{"formula": "MgNbNiRu", "sg": "F4̄3m", "xc": "LAK", "formation energy [eV/atom]": -0.22}
{"formula": "Fe₄Nb", "sg": "I4/mmm", "xc": "r²SCAN", "formation energy [eV/atom]": 0.04}
{"formula": "S₂Si", "sg": "Fdd2", "observed": "S2Si (Ibam): formation enthalpy -250.6 kJ/mol, or -0.8658 eV/atom (298 K)", "xc": "r²SCAN", "formation energy [eV/atom]": -0.77}
{"formula": "Al₆AsP₂Sb₃", "sg": "P3m1", "xc": "optB88-vdW", "formation energy [eV/atom]": -0.39}
{"formula": "RuTiCN", "sg": "Amm2", "xc": "HSE06", "formation energy [eV/atom]": -0.27}
{"formula": "Ag₂AlCu₅", "sg": "I4/mmm", "xc": "PBEsol", "formation energy [eV/atom]": -0.01}
{"formula": "ordered Sn₁.₂₅Si₀.₇₅Pb", "sg": "P3m1", "xc": "r2SCAN+rVV10", "remark": "doubtful: it includes the strain energy of another functional's geometry", "formation energy [eV/atom]": 0.27}
{"formula": "stannite Cu2ZnSiS4", "sg": "I-42m", "xc": "HSE06", "remark": "doubtful: the cell isn't fully relaxed", "formation energy [eV/atom]": -0.68}
{"formula": "Sr4ZnCdP2As2", "sg": "Pm", "xc": "PBEsol", "formation energy [eV/atom]": -0.87}
{"formula": "CrF₆Y", "sg": "Fm3̄m", "xc": "r2SCAN+rVV10", "formation energy [eV/atom]": -3.76}
{"formula": "ordered ScOCl₀.₅I₀.₅", "sg": "P4mm", "xc": "mBEEF", "formation energy [eV/atom]": -2.93}
{"formula": "Au₂InMg₄", "sg": "R3̄m", "xc": "r2SCAN+SOC", "remark": "doubtful: it includes the strain energy of another functional's geometry", "formation energy [eV/atom]": -0.43}
{"formula": "AgAlTeSe", "sg": "I212121", "xc": "PBEsol", "formation energy [eV/atom]": -0.42}
{"formula": "ordered Sc₀.₂Al₀.₈N", "sg": "I4̄m2", "xc": "rVV10", "formation energy [eV/atom]": -1.49}
{"formula": "Cu₃GaIn₂Te₆", "sg": "Cm", "xc": "PET-OMAD-S (machine-learned potential)", "formation energy [eV/atom]": -0.17}
{"formula": "IrPtW₂", "sg": "P4/mmm", "xc": "r²SCAN", "formation energy [eV/atom]": -0.24}
{"formula": "Cu2InBTe2Se2", "sg": "P1", "xc": "PET-OMAD-S (machine-learned potential)", "formation energy [eV/atom]": -0.11}
{"formula": "AlCuHfNi", "sg": "P6₃mc", "xc": "SOGGA", "formation energy [eV/atom]": -0.50}
{"formula": "AsSc₂", "sg": "P4/nmm", "xc": "BEEF-vdW", "formation energy [eV/atom]": -0.95}
{"formula": "As₂GeKRb", "sg": "Ima2", "xc": "SCAN+rVV10", "remark": "doubtful: it includes the strain energy of another functional's geometry", "formation energy [eV/atom]": -0.48}
{"formula": "LiNbO3-type GeO₃Zn", "xc": "LDA", "remark": "doubtful: it includes the strain energy of another functional's geometry", "formation energy [eV/atom]": -1.90}
{"formula": "Sn2InN", "sg": "R-3m", "xc": "MACE-MPA-0 (machine-learned potential)", "formation energy [eV/atom]": 0.31}
{"formula": "GeHg₂P₄Pb", "sg": "I4̄", "xc": "LAK", "formation energy [eV/atom]": 0.20}
{"formula": "MgHgTe2", "sg": "C2/m", "xc": "PBEsol", "formation energy [eV/atom]": -0.38}
{"formula": "RuAsP", "sg": "Pmn21", "xc": "r²SCAN", "formation energy [eV/atom]": -0.57}
{"formula": "chalcopyrite AgAlSe₂", "xc": "LDA", "remark": "doubtful: it includes the strain energy of another functional's geometry", "formation energy [eV/atom]": -0.55}
{"formula": "ClSTl₃", "sg": "C2/m", "xc": "PBEsol", "remark": "doubtful: it includes the strain energy of another functional's geometry", "formation energy [eV/atom]": -0.51}
{"formula": "Ag₂AuF₆Na₃", "sg": "C2/m", "xc": "PBEsol", "formation energy [eV/atom]": -1.77}
{"formula": "AsBrS", "sg": "P2₁/m", "xc": "r2SCAN+D3(BJ)", "formation energy [eV/atom]": -0.41}
{"formula": "CdPRb", "sg": "P6₃/mmc", "xc": "r²SCAN", "formation energy [eV/atom]": -0.45}
{"formula": "ordered WSe₀.₇₅S₀.₂₅Te", "sg": "Pm", "xc": "rVV10", "formation energy [eV/atom]": -0.23}
{"formula": "Gd₃In₃PdRh₅", "sg": "Imm2", "xc": "PBEsol", "formation energy [eV/atom]": -0.69}